We ran rev-vdW-DF2 on an adlayer of Cp on Al/Rh-terminated RhAl(110) (1.77 nm² cell) (remark: not checked against measurements; a forced packing, past saturation) and found that its average formation energy per adsorbate with respect to CH4 and H2 gases, 4.5 adsorbates/nm² is 5.68 eV. When the reaction Si-H* + InMe3 → Si-InMe2* + CH4 (ligand exchange on a hydrogen-ended surface) on Si(111), with one H on each top Si atom (1.15 nm² cell) is calculated with HSE06-D3(BJ)//r2SCAN+rVV10 (remark: not checked against measurements), the energy change on reactant adsorption (adsorbed minus separated) is -0.56 eV, the ΔE_rxn (separated reactants → separated products) is -1.40 eV, the energy of reaction with all products still adsorbed, relative to the isolated reactants is -1.57 eV and the gaseous product desorption energy is 0.17 eV. When a surface Ti atom (bonded to H and 8 Si, and to C and Zn of the adsorbate; 0.1 Å above the adsorbate-free surface's top heavy atom; one of 2 alike) beside intact adsorbed ZnEt2 on clean C54 TiSi2(001) surface (coverage 0.64 per nm²) is calculated with r2SCAN+rVV10 (remark: the thin slab distorts; the surface is metastable, as it has a lower form), the r(Ti-H) is 2.10 Å, the distance from Ti to its nearest bonded Si neighbour is 2.57 Å, the maximum Ti–Si bond length is 3.03 Å, the Ti–C bond length to the adsorbate is 2.57 Å and the Ti–Zn bond length to the adsorbate is 2.76 Å. When Be:ZrO2 in the antipolar Pbca phase, 6.25 cation% Be, with compensating V_O on 3.12% of O sites (stress-free, one quasi-random Zr30Be2O62 cell) is calculated with DFT-PBEsol (remark: not checked against measurements), the pseudocubic short-axis length is 5.040 Å, the intermediate pseudocubic lattice constant is 5.091 Å and the maximum pseudocubic lattice parameter is 5.216 Å. When a freestanding (111)-oriented HfO2 thin film 4 cation layers thick, cut from the ferroelectric orthorhombic Pca2_1 phase (polar axis c, bare) is calculated with HSE06 on r2SCAN+rVV10 geometries (remark: not checked against measurements), the relative energy of the parent bulk polymorph, referenced to bulk monoclinic P21/c is 72.4 meV per cation and the vacuum level offset ΔE_vac (positive polar face minus negative polar face) is -1.87 eV. When the reaction MoF5* + H2 → MoHF4* + HF on amorphous Ta2O5 with 4.7 OH nm⁻² after the reaction O-H* + MoF6 → O-MoF5* + HF (1.27 nm² cell, gas at 10 Pa) is calculated with transition-state theory on rev-vdW-DF2//r2SCAN+rVV10 (remark: not checked against measurements; a lower path may exist; one patch of a glass that a learned potential made; the precursor's own reaction is doubtful; the slab has a lower form), the Arrhenius activation energy for reaction from the adsorbed state (250 °C) is 1.42 eV, the log10 of the first-order rate constant for reaction of the adsorbed species, in s⁻¹, at 250 °C is -3.9, the log10 of the backward rate constant (s⁻¹) at 250 °C is 10.0 and the log10 of the reactive uptake coefficient at 250 °C is -16.8. We ran DFT-PBEsol on the α-PbO2 form of TiO2 co-doped on the Ti sublattice with 1 B and 1 Ta per 8 formula units (lowest arrangement found, stress-free) (remark: the same calculation in r2SCAN+rVV10 missed its lab check; these methods wrongly put other TiO2 phases below rutile; the α-PbO2-type cell's phonons weren't tested) and found that its total-energy difference (this phase minus rutile) is 5.5 meV per formula unit. When the reaction CH3CH2OH* → CH3CH2O* + H* on Ru(0001) precovered with 1.9 (EtCp) per nm² (1.59 nm² cell) is calculated with harmonic transition-state theory on RPBE//rev-vdW-DF2 (remark: any barrier to entering the layer is left out), the log10 of the probability of reaction per impinging gas molecule at 300 °C, provided the layer does not block it is -11.4. We ran r2SCAN+rVV10 on atomic F adsorbed on Ge(111), with one H on each top Ge atom (coverage 0.80 per nm², reacted: HF (with H from the surface, unbound)) (remark: not checked against measurements; other products may be lower) and found that its reactive adsorption energy from the gas (negative if exothermic) is -3.01 eV. We ran DFT (r2SCAN) on a Zn atom (bonded to 4 O; 3.27 Å from the defect) at an O vacancy (charge +2; the missing O was bonded to 1 Ga and 2 Zn; nearest metals Ga at 2.0 Å, Ga at 3.0 Å, Zn at 3.0 Å, Zn at 3.0 Å and Ga at 3.1 Å) in InGaZnO4 (amorphous, quench rate = 270 K/ps) (remark: not checked against measurements; a learned potential made the glass; includes a lasting rearrangement of the glass; without the cell's charged background, about 0.2 eV higher per unit of positive charge; with the core hole its sign may differ) and found that its Zn 1s XPS binding energy shift (initial-state approximation) referenced to the mean of all Zn sites in the defect-free film is 0.01 eV and its initial-state ΔBE(Zn 1s) vs. the same atom without the defect is -0.06 eV. When Mo(CH2CHCH2)2* + O* -> Mo(CH2CHCH2)(CH2CHCH)* + OH* on Mo (110) is calculated with rev-vdW-DF2 (remark: this method puts whole depositions too far uphill), the reaction energy at infinite separation of the adsorbed species is 1.09 eV. We ran DFT (LDA) on tetragonal (P42/nmc) ZrO2 with Si on 3.12% of the cation sites and uncompensated vacancies on 1.56% of the O sites (stress-free, one quasi-random Zr31SiO63 cell) (remark: not checked against measurements) and found that its mean optical dielectric constant is 5.81. When the gas-phase silylation Pt(MeCp)(CH3)3 + SiH2Cl2 → Pt(SiHCl2)(MeCp)(CH3)2 + CH4 is calculated with PW6B95-D3(BJ)//ωB97X-D3(BJ) (remark: not checked against measurements), the enthalpy change of the reaction at 298 K is -158.2 kJ mol⁻¹. When the etch step *ZnF + HF(g) → *ZnF-F + H (on 1 O) (HF splitting its H-F bond) on fluorinated wurtzite ZnO(0001), with 5.6 bridging F per nm² (at a site with one O that starts bonded to Zn at 1.93, Zn at 1.93, Zn at 1.93 and Zn at 1.98 Å, 1.08 nm² cell) is calculated with transition-state theory on HSE06-D3(BJ)//r2SCAN+rVV10 (remark: not checked against measurements; a barrierless path may exist; the polar slab has an unscreened field), the log10 of the rate of passage through the TS in s⁻¹ per free site from the gas-phase reactant at 1 Torr and 250 °C is -0.7, the log10 of the rate of passage through the TS in s⁻¹ per free site from the gas-phase reactant at 1 Torr and 600 °C is 0.7, the log10 of the rate constant in s⁻¹ for reaction from the adsorbed state at 25 °C is -8.9, the log10 of the rate constant in s⁻¹ for reaction from the adsorbed state at 250 °C is 0.6 and the log10 of the rate constant in s⁻¹ for reaction from the adsorbed state at 600 °C is 5.6. When a Ga atom (bonded to 4 O; 3.04 Å from the defect) at interstitial H (charge +1; as a hydroxyl; nearest metals In at 2.6 Å, Ga at 2.8 Å, In at 2.8 Å, Ga at 3.0 Å and Ga at 3.0 Å) in a-In-Ga-O (cation ratio In:Ga = 1:1) is calculated with HSE06 on r2SCAN geometries (remark: such values missed their lab check; a learned potential made the glass), the C_Q(⁷¹Ga) is 19.2 MHz. We ran transition-state theory on ωB97M(2)//PBE0-D3(BJ) on the gas-phase reaction ReO3Me + NH3 → ReO3(NH2) + CH4 (remark: not checked against measurements; the barrier from the reactants' complex may be much higher) and found that its log10 of the pseudo-first-order rate constant in s⁻¹ at 100 Pa of co-reactant and 200 °C is -15.7, its log10 of the pseudo-first-order rate constant in s⁻¹ at 100 Pa of co-reactant and 300 °C is -12.4 and its log10 of the pseudo-first-order rate constant in s⁻¹ at 100 Pa of co-reactant and 400 °C is -10.1. When the gas-phase reaction ReI5 → ReI4 + I is calculated with CCSD(T)//PBE0-D3(BJ) (remark: a ground state's spin is unsure), the bond strength as the dissociation enthalpy at T = 298 K is 133.1 kJ mol⁻¹. When the gas-phase reaction AlH2I → AlH2 + I is calculated with a collision-limit estimate on PBE0-D3(BJ) (remark: not checked against measurements), the upper limit of log10 k∞ (k∞ in s⁻¹) at 200 °C is -21.7, the upper limit of log10 k∞ (k∞ in s⁻¹) at 300 °C is -15.1 and the upper limit of log10 k∞ (k∞ in s⁻¹) at 400 °C is -10.5. We ran ωB97M-V/C-PCM//B3LYP-D4 on the hydrolysis of the Si-H bond of Si(GeH3)3-H (SiGe cluster model) in water (3 further explicit waters, in pure water, associative path) (remark: this method missed its lab check) and found that its free energy of activation ΔG_act (25 °C, max. rise from reactants or any prior minimum) is 151.4 kJ mol⁻¹ and its common logarithm of the transition-state theory (TST) rate per bond per second in pure water at 25 °C is -13.7. We ran r2SCAN+rVV10//rev-vdW-DF2 on CH3CH(CH3)NCCH(ads) → CH3C(CH3)NCCH(ads) + H(ads) on CoSi(100) with mixed Co/Si termination (remark: not checked against measurements; the slab's lower magnetic state isn't used) and found that its reaction energy at infinite separation of the adsorbed species is 0.75 eV. We ran HSE06 on r2SCAN geometries on an O atom (bonded to 1 Ga and 2 Zn at 1.82 to 1.90 Å) in a-Ga-Zn-O (cation ratio Ga:Zn = 1:2) (defect-free, quenched sample 2) (remark: such values missed their lab check; a learned potential made the glass) and found that its ¹⁷O C_Q is 5.26 MHz. We ran r2SCAN on HSE06 geometries on the V(Si)–F(i) center in 4H-carborundum (4H polytype, charge -1, spin 1, on the hexagonal site of Si, about Cs symmetry, nucleus: Si with 4 C at 1.82 to 1.90 Å, 1.82 Å from the atom with the most spin, mean of 4 alike) and found that its Voronoi spin population of the atom is 0.004 electrons. When substitutional Sn at the Ir site 2.3 Å below the Al/Ir-terminated IrAl(110) surface is calculated with rev-vdW-DF2, the height of the tin atom over the uppermost atoms of the pristine surface is -1.97 Å, the Sn displacement from the ideal lattice site is 0.37 Å, the shortest Sn–Ir distance is 2.75 Å, the shortest Sn–Al distance is 2.77 Å, the Bader charge on Sn is 0.15 e and the largest host-lattice atomic displacement u_max is 0.46 Å. We ran r2SCAN+rVV10 on wurtzite AlN co-doped with Zn (25% of cation sites) and Si (25% of cation sites) (stress-free, one quasi-random Al24Zn12Si12N48 cell) (remark: this method missed its lab check) and found that its ε∞ (E ⊥ c) is 4.61 and its εzz^∞ (z ∥ c) is 4.78. We ran rev-vdW-DF2//r2SCAN+rVV10 on RuCp2 adsorbed on amorphous Al2O3 with 7.2 F per nm² (coverage 0.90 per nm², intact) (remark: not checked against measurements; one small patch, and a learned potential made the glass; the surface is metastable, as it has a lower form) and found that its adsorption energy (negative if bound) is -0.88 eV. We ran DFT (r2SCAN) on an O atom (bonded to 3 In; 3.19 Å from the defect) at an O vacancy (charge 0; the missing O was bonded to 2 In, 1 Ga and 1 Zn; nearest metals Zn at 1.7 Å, Ga at 1.7 Å, In at 2.6 Å, In at 3.0 Å and In at 3.7 Å) in a-InGaZnO (In:Ga:Zn = 3:2:1) (remark: such values missed their lab check; a learned potential made the glass) and found that its ¹⁷O C_Q is 5.32 MHz and its quadrupolar asymmetry is 0.18. When the etch step (*O)2SiF(OH) + HCl(g) → (*O)2SiClF + H2O(g) (HCl replacing OH) on α-quartz SiO2(0001) with a geminal silanol density of 9.7 nm⁻² (1.44 nm² cell) is calculated with r2SCAN+rVV10, the HOMO level of the slab before the etch step (E_vac = 0) is -8.19 eV, the vacuum-aligned LUMO level of the starting slab is -1.93 eV, the slab HOMO energy vs. vacuum after reaction, with any gas-phase product removed is -8.19 eV and the bottom of the slab's unoccupied states relative to vacuum at the end of the step, with any evolved gas removed is -1.94 eV. When H(i) in rhombohedral barium titanium oxide is calculated with DD-RSH-CAM (remark: a lower state may be missing; not checked against measurements), the (+1/0) donor level above the valence band is 3.86 eV and the (+1/0) donor level below the conduction band is 1.44 eV. We ran RPBE//rev-vdW-DF2 on SiFI3 adsorbed on Si-terminated NiSi2(111) (remark: the same calculation in rev-vdW-DF2 missed its lab check) and found that its adsorption energy E_ads (negative = bound) is 0.34 eV and its formation energy relative to HF(g), SiH4(g), HI(g) and H2(g) is -2.47 eV. When rhodium monoarsenide (space group Pnma) (r2SCAN structure, axes b < a < c) is calculated with DFT-PBEsol, the ballistic-limit conductance per cross-sectional area, current crossing the (111) plane is 0.379 ×10¹⁵ S/m². When an O atom (bonded to 2 Ga and 1 Zn; 3.53 Å from the defect) at interstitial H (charge +1; as a hydroxyl; nearest metals Ga at 2.4 Å, Zn at 2.5 Å, Ga at 2.9 Å, In at 3.0 Å and In at 3.0 Å) in a-InGaZnO (In:Ga:Zn = 1:3:2) is calculated with LAK on r2SCAN geometries (remark: such values missed their lab check; a learned potential made the glass), the ¹⁷O C_Q is 5.62 MHz. When a C atom (bonded to 3 F and C; one of 2 alike) of intact adsorbed hexafluoroacetylacetone (enol) on bare NiAl (110) substrate (coverage 1.08 per nm²) is calculated with RPBE ΔSCF on r2SCAN+rVV10 geometries (remark: not checked against measurements), the core-level C 1s binding-energy shift (relative to C bonded to 3 F and C in gaseous Hhfac, 1.34, 1.34, 1.34 and 1.52 Å from its heavy neighbours, after adding the adsorbate-free surface's work function) is -2.74 eV.